Simulation summary

* AlCuPdRh (F-43m, #216): PET-MAD-S 1.6 (machine-learned potential) (remark: without LO-TO splitting) highest zone-center phonon 281 cm-1
* PbGe7 (I-42m, #121): r²SCAN (remark: without LO-TO splitting) highest zone-center phonon 280 cm-1
* B7NSb6 (R3, #146): PET-OMat-S+D3(BJ) (machine-learned potential) volume 15.6 Å³/atom
* IrNbHf2O8 (Cmm2, #35): r²SCAN transverse speed of sound in a polycrystal 3.165 km/s, elastic Debye temperature 462.9 K
* AlIn4SbP4 (Imm2, #44): r²SCAN electron effective mass 0.09 m_e
* ScMgS2 (R-3m, #166): r²SCAN formation energy -1.84 eV/atom
* Al3Ga2InSb6 (P3m1, #156): GGA-PBEsol lowest optical phonon at the zone centre (negative if imaginary) 26.30 cm⁻¹, mean lattice thermal conductivity at 300 K 13.23 W/(m K), lattice thermal conductivity across the c axis at 300 K 15.39 W/(m K), mean lattice thermal conductivity at 300 K with a single isotope of each element 13.38 W/(m K)
* ZnYAsO (R-3m, #166): r2SCAN0 volume 17.3 Å³/atom
* beta-HfBaP2O8: LDA volume 14.4 Å³/atom
* IrKCs2Br6 (Fm-3m, #225): GGA-PBEsol formation energy -1.31 eV/atom
* ScSrBa2 (Pmmm, #47): r²SCAN volume 47.5 Å³/atom
* TaTiSi3C5 (P3m1, #156): HSE06 computed band gap 0.00 eV
* CdCuAgSiTe4 (I-4, #82): LDA (remark: without LO-TO splitting) highest zone-center phonon 347 cm-1
* Ga2BP3 (Cmc21, #36), +1.5% [010] uniaxial strain, lateral dimensions fixed: r²SCAN energy relative to the unstrained cell 2.670 meV/atom, uniaxial stress, positive in tension 3.314 GPa
* Zn3Mg3Se5Te (P3m1, #156): B3PW91 computed band gap 2.05 eV
* In3PTe2 (I4/mmm): GGA-PBEsol lattice constant a 4.161 Å, lattice constant c 18.06 Å, density 6.697 g/cm³, mean distance to the nearest neighbour 2.807 Å
* Al2ZnSc3 (P4/mmm, #123): rSCAN density of states within about 0.2 eV of the Fermi level 0.497 states/eV per atom
* Eu4O4SeS (C2/m): HSE06 volume 17.8 Å³/atom
* CsK2F3 (P-3m1): HSE06+BSE binding energy of the lowest direct exciton 1.423 eV, energy of the lowest bright exciton 6.454 eV, refractive index at 589 nm with excitons 1.557
* ScNbW4 (F-43m): GGA-PBEsol density of states within about 0.2 eV of the Fermi level 0.397 states/eV per atom, shear modulus (Hill average) 94.36 GPa, Young's modulus (Hill average) 248.8 GPa, elastic constant C11 332.1 GPa, elastic constant C12 176.8 GPa, elastic constant C44 107.5 GPa
* Be3CdSTe3 (R3m, #160): PBEsol+U+SOC lowest optical phonon at the zone centre (negative if imaginary) 66.87 cm⁻¹
* CuPtMg4Ge2 (P-6m2, #187): r2SCAN+SOC volume 17.5 Å³/atom
* Hf2TaWC4 (Cmmm): GGA-PBEsol volume 11.3 Å³/atom
* Na2RbSbO4 (I-42m, #121): r²SCAN formation energy -1.74 eV/atom